Computed values

| Formula | Symmetry | Method | Result |
|---|---|---|---|
| K2OsO2Br2Cl2 | Fmmm | HSE | highest zone-center phonon frequency of the computed cell 1005 cm⁻¹ |
| Cu$_{2}$ZnSnSeS$_{3}$ | Cm | HSE | highest zone-center phonon frequency of the computed cell 331.6 cm⁻¹; ΔE$_{mix}$ vs. P-42m Cu$_{2}$ZnSnS$_{4}$ and P-42m Cu$_{2}$ZnSnSe$_{4}$ 5.057 meV per atom |
| NbNO | C2/m | r²SCAN | highest zone-center phonon frequency of the computed cell 931.5 cm⁻¹ |
| SiGeSe$_{4}$O$_{12}$ | P-1 | r²SCAN | highest zone-center phonon frequency of the computed cell 876.9 cm⁻¹; ΔE$_{mix}$ vs. P21/c GeSe$_{2}$O$_{6}$ and P21/c SiSe$_{2}$O$_{6}$ 1.381 meV per atom |